DFT results

FeAl$_3$ (iron trialuminide) in P4$_2$/mnm, No. 136, keeping the FeIn$_3$ lattice / r2SCAN / average nearest-neighbor distance: 2.617 angstrom / first-shell ⟨d⟩ at the Al site: 2.645 angstrom
SrMgAg$_2$Ga$_2$ in P$\bar{3}$m1, No. 164 / PBEsol (remark: without LO-TO splitting) / top zone-centre optical mode: 223 cm^-1
ZnIn$_2$SnN$_4$ in I$\bar{4}$2m, No. 121 / LDA / atomic volume: 14.3 Å3/atom
Ba2ZnH6 in P-3m1, -1.2% biaxial strain in the (0001) plane / PBEsol / theoretical minimum direct band gap: 1.552 eV
TaZrWMo in F$\bar{4}$3m, No. 216 / HSE06 / theoretical VBM–CBM gap: 0.00 eV
La$_3$Bi$_6$SbAs$_2$ in C2/m, No. 12 / PBEsol / mean density of states in a window of roughly ±0.4 eV centred on E$_F$: 0.546 states/eV per atom / Γ-point frequency of the computational cell's topmost phonon branch: 137.3 cm^-1 / excess enthalpy over a mechanical mixture of P4/mmm LaBi$_2$Sb and P4/mmm LaBi$_2$As: 2.209 meV per atom
VMo$_7$ in P4/mmm, No. 123 / SevenNet-0 (machine-learned potential) (remark: without LO-TO splitting) / top zone-centre optical mode: 201 cm^-1
AlGa4Sb2As3 in Cm / HSE06 (remark: doubtful: it includes the strain energy of another functional's geometry) / excess enthalpy over a mechanical mixture of Cm Al$_5$Sb$_2$As$_3$ and Cm Ga$_5$Sb$_2$As$_3$: -2.398 meV per atom